Computed values

| crystal | symmetry | method | result |
|---|---|---|---|
| Rb$_{2}$Ag$_{2}$PdCl$_{6}$ | C2/m | r2SCAN+rVV10 | hole effective mass along the b axis 1.7 m0; m$_{h}$* along a 2.9 m0; effective hole mass along the ab-plane normal 5.6 m0 |
| C$_{26}$H$_{22}$Cu$_{3}$N$_{8}$O$_{10}$ | P$\bar{1}$ | r2SCAN+rVV10 | m*$_{h}$ (22° off [111]) 1.3 m0; m$_{h}$* (2° from c) 4.8 m0 |
| Ca3Al3TaSi2O14 | P321 | r²SCAN | hole effective mass m$_{h}$* in the (001) plane 13 m0; c-axis hole effective mass 2.4 m0 |
| Rb3Np(PO4)2 | C2/m | r²SCAN | hole effective mass along the b axis 3.9 m0 |
| PtGeSe | Pca2$_{1}$ | r²SCAN | hole effective mass along the b axis 0.25 m0; m$_{h}$* along a 0.32 m0; c-axis hole effective mass 0.60 m0 |
| Sr$_{3}$Al$_{2}$ZrO$_{8}$ | P$\bar{3}$m1 | r²SCAN | hole effective mass m$_{h}$* in the (001) plane 4.9 m0; c-axis hole effective mass 12 m0 |
| BaVS$_{3}$ | Cc | r²SCAN | m$_{h}$* (12° from c) 2.8 m0; hole effective mass along the b axis 5.4 m0; effective hole mass along a direction tilted 12° from the normal to the b–c plane 9.7 m0 |
| Lu(SeO$_{3}$)Cl | Pnma | r²SCAN | m$_{h}$* along a 2.2 m0; c-axis hole effective mass 3.0 m0; hole effective mass along the b axis 7.8 m0 |